DFT results

KBa2CrNbReO9 in P3m1, double counting: following, bands: r2scan, kelvin: 600 by r2SCAN+DMFT at 600 K → resistivity change with the assumed scattering rate scaled by 0.1 45 %, electronic thermal conductivity κe in the paramagnetic state at 600 K from DMFT 4.0 W/(m·K)
Th11Fe12C18 in I-43m, double counting: fixed, bands: r2scan, kelvin: 600 by r2SCAN+DMFT at 600 K with a fixed double counting → resistivity change with the assumed scattering rate scaled by 0.1 43 %, paramagnetic PF (DMFT, 600 K) 0.1 μW/(cm K²), electronic thermal conductivity κe in the paramagnetic state at 600 K from DMFT 9.0 W/(m·K)
Co2TaSn in Fm-3m, j: 1.2, double counting: fixed, bands: r2scan, kelvin: 600 by r2SCAN+DMFT at 600 K with J = 1.2 eV and a fixed double counting → resistivity change with the assumed scattering rate scaled by 0.1 43 %, electronic thermal conductivity κe in the paramagnetic state at 600 K from DMFT 10.1 W/(m·K)
Fe2Co3NiGaSi in R3m, double counting: fixed, bands: r2scan, kelvin: 600 by r2SCAN+DMFT at 600 K with a fixed double counting → resistivity change with the assumed scattering rate scaled by 0.1 5 %, paramagnetic PF (DMFT, 600 K) 6.2 μW/(cm K²), electronic thermal conductivity κe in the paramagnetic state at 600 K from DMFT 9.6 W/(m·K)
NaNi4O5 in R-3m, double counting: following, bands: r2scan, kelvin: 600 by r2SCAN+DMFT at 600 K → resistivity change with the assumed scattering rate scaled by 0.1 10 %, electronic thermal conductivity κe in the paramagnetic state at 600 K from DMFT 2.0 W/(m·K)
MnFe3Si4 in R3, j: 1.0, double counting: fixed, bands: r2scan, kelvin: 600 by r2SCAN+DMFT at 600 K with J = 1 eV and a fixed double counting → resistivity change with the assumed scattering rate scaled by 0.1 25 %, electronic thermal conductivity κe in the paramagnetic state at 600 K from DMFT 5.2 W/(m·K)
TmCr6GaGe5 in Pm, double counting: fixed, bands: r2scan, kelvin: 600 by r2SCAN+DMFT at 600 K with a fixed double counting → resistivity change with the assumed scattering rate scaled by 0.1 58 %
L11 CoPt, double counting: fixed, bands: r2scan, kelvin: 300 by r2SCAN+DMFT at 300 K with a fixed double counting → resistivity change with the assumed scattering rate scaled by 0.1 32 %, electronic thermal conductivity κe in the paramagnetic state at room temperature from DMFT 36.4 W/(m·K)
LaCu3O4 in Pm-3n, double counting: following, bands: r2scan, kelvin: 600 by r2SCAN+DMFT at 600 K → resistivity change with the assumed scattering rate scaled by 0.1 75 %
LiRuO2 in Fd-3m, double counting: following, bands: r2scan, kelvin: 600 by r2SCAN+DMFT at 600 K → resistivity change with the assumed scattering rate scaled by 0.1 43 %, electronic thermal conductivity κe in the paramagnetic state at 600 K from DMFT 3.8 W/(m·K)
MnGa2Al2 in Pn-3m, double counting: fixed, bands: r2scan, kelvin: 600 by r2SCAN+DMFT at 600 K with a fixed double counting → resistivity change with the assumed scattering rate scaled by 0.1 71 %
FeZn3 in P63/mmc, double counting: fixed, bands: r2scan, kelvin: 600 by r2SCAN+DMFT at 600 K with a fixed double counting → resistivity change with the assumed scattering rate scaled by 0.1 22 %, electronic thermal conductivity κe in the paramagnetic state at 600 K from DMFT 12.1 W/(m·K)
hexagonal Ni3Sn, double counting: fixed, bands: r2scan, kelvin: 600 by r2SCAN+DMFT at 600 K with a fixed double counting → resistivity change with the assumed scattering rate scaled by 0.1 87 %
Ho3Mn2Ni7 in R-3m, double counting: fixed, bands: r2scan, kelvin: 600 by r2SCAN+DMFT at 600 K with a fixed double counting → resistivity change with the assumed scattering rate scaled by 0.1 8 %, paramagnetic PF (DMFT, 600 K) 0.4 μW/(cm K²), electronic thermal conductivity κe in the paramagnetic state at 600 K from DMFT 10.6 W/(m·K)
SrLaTiO4 in I4mm, double counting: following, bands: r2scan, kelvin: 600 by r2SCAN+DMFT at 600 K → resistivity change with the assumed scattering rate scaled by 0.1 57 %